First-principles data

crystal  space group  system  experiment  theory  remark  result
CaMgP2Se6  -  neutral Mg_P in a sheet, 30 atoms/cell  -  GGA-PBEsol  -  calculated widest gap near the Fermi level 1.569 eV; calculated gap between filled and empty levels 0.000 eV
tin disulfide  I41/amd, no. 141  Be_Sn, 1 of 8 replaced  undoped SnS2 (berndtite, P-3m1): band gap = 2.1 eV  SOGGA11  -  calculated widest gap near the Fermi level 0.796 eV; calculated gap between filled and empty levels 0.000 eV
Ba3SrNb2O9  P-3m1  Au substituting for Nb, 1 in 4  -  B3PW91  -  calculated widest gap near the Fermi level 3.888 eV; calculated gap between filled and empty levels 3.888 eV
Ge3SbTe5Tl  Cm, no. 8  -  -  r²SCAN  -  calculated widest gap near the Fermi level 0.581 eV; calculated gap between filled and empty levels 0.581 eV
As2BaNi2O8  R-3, no. 148  Ge_As, 1 of 8 replaced  -  r²SCAN  -  calculated widest gap near the Fermi level 2.432 eV; calculated gap between filled and empty levels 0.166 eV
K2ScTlBr6  R3  neutral K vacancy (site 2 of 2), 30-atom cell  -  GGA-PBEsol  -  calculated widest gap near the Fermi level 2.531 eV; calculated gap between filled and empty levels 0.120 eV
Ca2RuAg3O6  C2/m  -  -  r2SCAN+D3(BJ)  not the ground state  calculated widest gap near the Fermi level 0.434 eV; calculated gap between filled and empty levels 0.434 eV
Fr3SeTe  P3, no. 143  neutral Se_Te (site 1 of 2), 30 atoms/cell  -  HSE  -  calculated widest gap near the Fermi level 1.823 eV; calculated gap between filled and empty levels 1.823 eV
chalcopyrite CuAlSe2  I-42d  Li substituting for Al, 1 in 8  undoped CuAlSe2 (chalcopyrite, I-42d): band gap = 2.67 eV (298 K)  r²SCAN  -  calculated widest gap near the Fermi level 1.704 eV; calculated gap between filled and empty levels 0.000 eV
S2SeZn3  Cmc21, no. 36  -  -  r²SCAN  -  calculated widest gap near the Fermi level 2.433 eV; calculated gap between filled and empty levels 2.433 eV
SnSi3  P-4m2  -  -  HSE  -  calculated widest gap near the Fermi level 0.591 eV; calculated gap between filled and empty levels 0.591 eV
Ba6Ni5O15  R32, no. 155  Au_Ni (site 2 of 3), 1 of 5 replaced  -  SOGGA11  doubtful  calculated widest gap near the Fermi level 0.329 eV